| Formula | Case | Theory | Remark | Isotropic HFCC of ²⁹Si [MHz] | b(²⁹Si) (A∥ = a + 2b) [MHz] |
|---|---|---|---|---|---|
| 4H-SiC | complex formed by a titanium-for-silicon substitution and a chlorine-for-carbon substitution, 4H polytype, charge +1, spin 1, on the quasi-cubic site of C and the quasi-cubic site of Si, about Cs symmetry, nucleus: Si with 4 C at 1.89 to 1.90 Å and 1 Si at 2.62 Å, 5.75 Å from the atom with the most spin, mean of 2 alike | DD-PBE0 on HSE06 geometries | the ground state is unsure; the isotropic part lacks core polarization | -8.71 | -0.85 |